First-principles data

| Crystal | Space group | Case | Method | Remark | Result |
|---|---|---|---|---|---|
| RbLiPbCl6 | P312 | neutral Cl interstitial, 27-atom cell | HSE06 | - | computed widest gap in the density of states around E$_F$ 2.967 eV; computed E$_{LUMO}$ − E$_{HOMO}$ 0.953 eV; net μ$_{spin}$ per cell 1 μ_B; maximum site-projected spin moment 0.230 μ_B |
| W$_3$NbS$_3$Se$_5$ | Cm | neutral vacant W site (site 1 of 3), 24 atoms per supercell, pure elements as reference | HSE06+D3(BJ) | doubtful: it includes the strain energy of another functional's geometry | formation energy 5.8 eV |